Relaxed structures from a DFT study of InMe3 adsorbed on fluorinated α-Al2O3(0001), with 5.1 terminal F and 5.1 bridging F per nm²

They can include metastable forms and reference structures, such as a clean host or a free molecule. Learned potentials proposed many of the starting structures, and made any amorphous part.

A slab (Al56C3F28H9InO70), relaxed in r2SCAN+rVV10 with the first 42 atoms held:
167
Lattice="12.5758 0 0 -6.2879 10.891 0 0 0 32" pbc="T T F"
F 8.126 1.446 5.001
F 3.639 3.002 5.001
F -0.848 4.56 5
F 7.23 6.113 5.001
F 2.74 7.672 5
F -1.755 9.225 5
F 6.331 10.783 5
Al 0.031 0.167 6.603
Al 8.114 1.724 6.604
Al 3.624 3.28 6.603
Al -0.867 4.836 6.604
Al 7.217 6.391 6.604
Al 2.726 7.947 6.604
Al -1.766 9.503 6.603
F 8.436 0.029 7.319
F 3.944 1.585 7.319
F -0.547 3.14 7.318
F 7.538 4.697 7.318
F 3.046 6.253 7.318
F -1.444 7.808 7.318
F 6.639 9.364 7.318
O 11.106 0.622 7.385
O 1.325 1.072 7.357
O 6.614 2.178 7.385
O 9.409 2.628 7.357
O 2.123 3.734 7.385
O 4.918 4.184 7.357
O -2.368 5.29 7.385
O 0.427 5.74 7.357
O 5.716 6.846 7.385
O -4.065 7.295 7.357
O 1.225 8.402 7.385
O 4.02 8.852 7.357
O -3.267 9.957 7.385
O -0.472 10.407 7.357
Al 5.508 1.033 8.221
Al 1.017 2.589 8.221
Al 9.102 4.145 8.221
Al 4.61 5.701 8.221
Al 0.118 7.257 8.221
Al -4.372 8.813 8.221
Al 3.712 10.369 8.221
Al 2.665 0.471 8.538
Al 10.747 2.028 8.542
Al 6.258 3.584 8.542
Al 1.76 5.136 8.546
Al -2.728 6.691 8.546
Al 5.359 8.248 8.539
Al 0.865 9.804 8.543
O 4.292 0.11 9.465
O 6.816 0.525 9.487
O 9.611 0.897 9.469
O -0.203 1.666 9.469
O 2.322 2.083 9.486
O 5.122 2.456 9.464
O 7.883 3.22 9.467
O 10.408 3.633 9.491
O 0.623 4.011 9.474
O 3.39 4.779 9.467
O 5.915 5.197 9.485
O 8.714 5.565 9.467
O -1.102 6.332 9.473
O 1.422 6.747 9.49
O 4.22 7.125 9.469
O 6.981 7.894 9.457
O -3.064 8.309 9.479
O -0.27 8.677 9.471
O 2.492 9.442 9.471
O 5.014 9.86 9.488
O -4.761 10.239 9.462
Al 0.017 0.01 10.285
Al 8.101 1.569 10.291
Al 3.612 3.123 10.288
Al -0.891 4.679 10.316
Al 7.206 6.239 10.301
Al 2.707 7.784 10.292
Al -1.782 9.342 10.294
Al 5.378 1.031 10.816
Al 0.883 2.591 10.819
Al 8.966 4.143 10.836
Al 4.486 5.696 10.82
Al -0.028 7.248 10.832
Al -4.499 8.811 10.807
Al 3.579 10.364 10.815
O 11.157 0.509 11.629
O 1.107 0.933 11.648
O 3.867 1.7 11.637
O 6.663 2.069 11.629
O 2.168 3.628 11.63
O 4.698 4.045 11.647
O 7.45 4.804 11.64
O -2.313 5.166 11.636
O 5.766 6.735 11.632
O 8.283 7.177 11.616
O 1.271 8.291 11.64
O 6.565 9.478 11.638
O -3.217 9.855 11.617
O -0.691 10.263 11.644
O 8.353 0.128 11.654
O 9.186 2.476 11.654
O -0.625 3.244 11.673
O 0.202 5.594 11.661
O 2.969 6.362 11.653
O -1.536 7.91 11.666
O 3.798 8.71 11.661
Al 2.744 0.572 12.566
Al 10.813 2.118 12.578
Al 6.341 3.688 12.602
Al 1.822 5.236 12.571
Al -2.703 6.774 12.63
Al 5.445 8.337 12.556
Al 0.921 9.902 12.577
Al 12.482 0.001 12.87
Al 7.949 1.561 12.88
Al 3.49 3.125 12.874
Al -1.062 4.658 12.93
Al 7.106 6.222 12.905
Al 2.582 7.776 12.886
Al -1.915 9.341 12.879
O 6.863 0.41 13.749
O 2.385 1.979 13.725
O 5.966 5.095 13.74
F 8.666 5.806 13.676
O 1.479 6.64 13.742
O 5.093 9.742 13.726
O -2.21 10.865 13.741
F 9.553 0.96 13.759
O -0.418 1.495 13.775
F 5.054 2.588 13.77
O 7.668 3.062 13.783
O 10.452 3.482 13.789
F 0.542 4.115 13.831
O 3.164 4.63 13.762
O -1.31 6.188 13.783
F 4.138 7.235 13.823
O 6.759 7.752 13.756
O -3.01 8.232 13.753
F -0.338 8.797 13.805
O 2.273 9.285 13.79
F -4.831 10.348 13.799
Al 3.59 10.203 14.433
Al 0.879 2.425 14.48
Al 4.462 5.541 14.498
Al -0.024 7.105 14.503
Al -4.523 8.647 14.509
Al 5.352 0.88 14.551
Al 9.006 3.594 14.829
F 9.061 2.211 15.915
F 8.902 4.786 15.971
F 0.89 2.63 16.107
F 4.425 5.767 16.119
F 0.01 7.42 16.111
F -4.585 8.968 16.115
F 3.696 10.463 16.088
C 5.156 1.283 16.42
H 4.229 1.854 16.547
H 5.969 1.898 16.814
H 5.067 0.398 17.052
H 1.046 10.502 17.25
In 9.494 1.089 17.776
H -0.443 1.563 17.792
H -1.328 3.091 17.881
C 1.468 10.848 18.191
C 11.295 2.072 18.263
H 7.011 0.533 18.735
H 1.763 9.984 18.786
H -1.142 2.09 19.342

The free adsorbate (C3H9In), relaxed in r2SCAN+rVV10:
13
C3H9In
In 0.005 -0.018 0.018
C 1.693 1.133 0.746
H 1.584 1.383 1.802
H 1.744 2.07 0.187
H 2.632 0.599 0.599
C -1.99 0.396 0.761
H -1.977 0.665 1.818
H -2.654 -0.457 0.618
H -2.402 1.243 0.208
C 0.301 -1.543 -1.496
H -0.569 -1.627 -2.147
H 1.182 -1.334 -2.103
H 0.451 -2.51 -1.012

A slab (Al56F28O70), relaxed in r2SCAN+rVV10 with the first 42 atoms held:
154
Lattice="12.5758 0 0 -6.2879 10.891 0 0 0 28" pbc="T T F"
F 8.126 1.446 5.001
F 3.639 3.002 5.001
F -0.848 4.56 5
F 7.23 6.113 5.001
F 2.74 7.672 5
F -1.755 9.225 5
F 6.331 10.783 5
Al 0.031 0.167 6.603
Al 8.114 1.724 6.604
Al 3.624 3.28 6.603
Al -0.867 4.836 6.604
Al 7.217 6.391 6.604
Al 2.726 7.947 6.604
Al -1.766 9.503 6.603
F 8.436 0.029 7.319
F 3.944 1.585 7.319
F -0.547 3.14 7.318
F 7.538 4.697 7.318
F 3.046 6.253 7.318
F -1.444 7.808 7.318
F 6.639 9.364 7.318
O 11.106 0.622 7.385
O 1.325 1.072 7.357
O 6.614 2.178 7.385
O 9.409 2.628 7.357
O 2.123 3.734 7.385
O 4.918 4.184 7.357
O -2.368 5.29 7.385
O 0.427 5.74 7.357
O 5.716 6.846 7.385
O -4.065 7.295 7.357
O 1.225 8.402 7.385
O 4.02 8.852 7.357
O -3.267 9.957 7.385
O -0.472 10.407 7.357
Al 5.508 1.033 8.221
Al 1.017 2.589 8.221
Al 9.102 4.145 8.221
Al 4.61 5.701 8.221
Al 0.118 7.257 8.221
Al -4.372 8.813 8.221
Al 3.712 10.369 8.221
Al 2.665 0.473 8.54
Al 10.75 2.03 8.544
Al 6.251 3.581 8.546
Al 1.764 5.135 8.543
Al -2.727 6.692 8.54
Al 5.358 8.246 8.543
Al 0.865 9.805 8.541
O 4.292 0.111 9.463
O 6.825 0.522 9.494
O 9.609 0.898 9.478
O -0.209 1.656 9.471
O 2.323 2.078 9.488
O 5.116 2.453 9.472
O 7.883 3.22 9.472
O 10.404 3.638 9.489
O 0.628 4.008 9.459
O 3.391 4.78 9.469
O 5.915 5.192 9.484
O 8.711 5.565 9.466
O -1.106 6.341 9.452
O 1.426 6.756 9.477
O 4.22 7.131 9.476
O 6.982 7.888 9.466
O -3.07 8.304 9.484
O -0.269 8.684 9.466
O 2.496 9.445 9.479
O 5.012 9.865 9.495
O -4.758 10.231 9.46
Al 0.032 0.004 10.284
Al 8.099 1.577 10.295
Al 3.601 3.123 10.323
Al -0.877 4.69 10.298
Al 7.2 6.226 10.293
Al 2.702 7.779 10.297
Al -1.787 9.346 10.291
Al 5.36 1.035 10.819
Al 0.892 2.59 10.827
Al 8.979 4.141 10.829
Al 4.464 5.685 10.829
Al -0.017 7.261 10.81
Al -4.498 8.802 10.818
Al 3.584 10.367 10.801
O 1.097 0.92 11.636
O 6.661 2.063 11.623
O -0.622 3.264 11.616
O 2.182 3.615 11.623
O 4.695 4.037 11.649
O -2.319 5.183 11.631
O 0.196 5.631 11.602
O 5.764 6.725 11.623
O 8.288 7.145 11.643
O -1.526 7.924 11.639
O 1.279 8.305 11.629
O 6.55 9.47 11.632
O -3.211 9.847 11.613
O -0.696 10.269 11.638
O 8.389 0.119 11.721
O 11.122 0.5 11.682
O 3.86 1.687 11.667
O 9.191 2.468 11.669
O 7.458 4.798 11.654
O 2.952 6.361 11.656
O 3.803 8.732 11.698
Al 2.734 0.557 12.601
Al 10.884 2.169 12.575
Al 6.295 3.686 12.58
Al 1.78 5.207 12.628
Al -2.653 6.788 12.571
Al 5.457 8.318 12.56
Al 0.883 9.894 12.573
Al 12.509 0.024 12.879
Al 7.937 1.581 12.885
Al 3.409 3.093 12.943
Al -0.98 4.684 12.908
Al 7.08 6.214 12.891
Al 2.57 7.746 12.882
Al -1.921 9.326 12.884
F 0.576 4.273 13.642
O 6.854 0.416 13.734
O 10.45 3.538 13.716
O 5.961 5.089 13.738
O 1.468 6.667 13.748
O 6.77 7.736 13.747
O -3.022 8.189 13.72
F -4.792 10.267 13.703
O -0.432 1.508 13.765
O 2.348 1.921 13.773
F 5.032 2.559 13.813
O 7.648 3.082 13.762
O 3.184 4.641 13.764
F 8.631 5.675 13.818
O -1.332 6.205 13.76
F 4.149 7.245 13.796
F -0.336 8.794 13.773
O 2.238 9.262 13.813
O 5.14 9.737 13.778
O -2.206 10.832 13.766
F 9.466 1.022 14.021
Al 3.572 10.243 14.091
Al 5.349 0.869 14.521
Al 8.957 3.985 14.505
Al 4.462 5.541 14.521
Al -0.035 7.077 14.533
Al -4.511 8.627 14.534
Al 0.926 1.948 14.91
F 0.985 0.556 15.828
F 0.763 3.266 15.886
F 5.393 1.124 16.128
F 8.936 4.166 16.123
F 4.464 5.874 16.116
F -0.048 7.463 16.115
F -4.499 8.661 16.157
